crystal, space group, case, functional, result
(110) Cs2AgIrCl6 surface, "Fm-3m, No. 225", 7.1 Å thin film, PET-OMat-S (machine-learned potential), surface formation energy 0.2 J/m²
Ca2La4As3N2, I4/mmm, "neutral As vacancy (8-fold site), 33-atom cell", HSE12, DOS within ~0.4 eV of EF 0.205 states/eV per atom